DFT results

When ZnHgCdMgSe4 in Pm is calculated with DFT-HSE06, the volume is 26.9 A^3/atom.
We ran DFT-PBEsol on Zn2MgSeTe2 in P3m1 and found that its elastic constant C13 is 30.39 GPa, its elastic constant C33 is 90.75 GPa, its elastic constant C44 is 15.78 GPa, its Poisson's ratio (Voigt–Reuss–Hill average) is 0.323, its longitudinal wave velocity of the polycrystalline aggregate is 3.872 km/s and its transverse elastic wave velocity in the polycrystal is 1.982 km/s.
We ran DFT-PBEsol on TiIrCoGe (titanium iridium cobalt germanide) in I-4m2 and found that its bulk modulus B_0 is 235 GPa.
We ran DFT-r2SCAN on Cr2W in Fmmm and found that its mean density of states in a window of roughly ±0.4 eV centred on E_F is 0.621 states/eV per atom and its maximum phonon frequency at Γ (simulation cell) is 364.8 1/cm.
We ran PBEsol+SOC on BaCo2As2 in Fmmm and found that its mean density of states in a window of roughly ±0.4 eV centred on E_F is 0.856 states/eV per atom.
We ran DFT-PBEsol on ZrTa7 intermetallic in P4/mmm (remark: without LO-TO splitting) and found that its top zone-centre optical mode is 188 1/cm.
When rubidium azide in P4/mmm (lattice fixed to that of KN3) is calculated with DD-r2SCANH, the calculated direct gap E_g,dir is 7.079 eV.
When CsKCa2Sb2 (cesium potassium calcium antimonide) in P4mm is calculated with DFT-PBEsol, the maximum phonon frequency at Γ (simulation cell) is 223.0 1/cm.